According to r²SCAN, indium aluminum nitride (InAl₂N₃) (#36) (evaluated at temperature T = 600 K) has a cubic-to-harmonic force ratio in percent at classical thermal displacements of 19, a percentage contribution of four-phonon processes to the scattering of heat-carrying phonons of 5 and a percent of lattice heat conduction due to interband phonon tunneling of 1.